DFT results

With r2SCAN+rVV10, we obtain for Au(001) on WO3(010) (monoclinic tungsten trioxide structure) (remark: this method failed a lab check: a work of adhesion's change between two substrates) an ideal work of separation (W_sep) of 0.46 J/m^2, an adhesion energy Wad (capped at twice the metal's surface energy) of 0.46 J/m^2 and a wetting angle θ of 132 °.